Computed values

At the LDA level, the (010) surface of CaNi2In2 (C2/m) (11.9 Å film) (remark: doubtful: it includes the strain energy of another functional's geometry) shows an E_surf of 1.21 J/m2.

At the LDA level, Sn₄GeS₄Se₆ (Cm) shows a m_e* of 0.38 m0.

At the PBEsol level, a neutral vacant W site (Vac_W) (next to 2 Se, 4 Te and 2 W) in a sheet of W₂SeTe₃ (36-atom supercell) shows a mean density of states in a window of roughly ±0.4 eV centred on E_F of 0.260 states/eV per atom.

At the SevenNet-l3i5 (machine-learned potential) level, Sb at the Hg position (Sb_Hg) (site 2 of 3) in Hg₃Zn₃SeTe₅ (Pm) (1 out of 6) shows a ΔE_sub of 0.76 eV.